DFT results

CuAg (Pmma, orthorhombic) | SCAN (remark: doubtful: it includes the strain energy of another functional's geometry) | mixing energy relative to Ag and Cu in the P63/mmc structure 107.5 meV per atom